Calculated properties

interstitial H in amorphous In-Sn oxide (In:Sn = 5:1) by DFT-HSE06 (remark: a learned potential made the glass; not checked against measurements; the RPA puts such levels lower in energy) => standard deviation over samples of the transition level (+1/-1, between each charge's most stable site, counting only the hydride at -1) 0.12 eV
interstitial H in amorphous Ga-Zn oxide (Ga:Zn = 1:5) by HISS (remark: a learned potential made the glass; not checked against measurements; some of its traps are shallow in r2SCAN, and may ionise in a larger cell) => standard deviation over samples of the transition level (+1/-1, between each charge's most stable site) 0.17 eV